Computed values

| compound | space group | system | functional | remark | quadrupole coupling eQVzz/h of ⁶¹Ni [MHz] |
|---|---|---|---|---|---|
| alpha-Al2O3 | R-3c | Ni on Al's site, charge -2, spin 1/2, about C1 symmetry, nucleus: Ni with 4 O at 1.97 to 2.24 Å, part of the defect and with the most spin | DD-PBE0 on HSE06 geometries | not checked against measurements | 98.0 |